crystal & case & method & remark & piezoelectric constant e33 [C/m²] & piezoelectric constant e31 [C/m²] & piezoelectric constant e15 [C/m²] & piezoelectric constant e31,f of a clamped film [C/m²] \\
\hline
(Mg, Nb)-codoped w-GaN with Mg on 8.33% and Nb on 4.17% of cation sites & zero stress, single Ga$_{42}$Mg$_4$Nb$_2$N$_{48}$ SQS, monodomain state & r²SCAN & not checked against measurements & 0.87 & -0.40 & -0.26 & -0.64 \\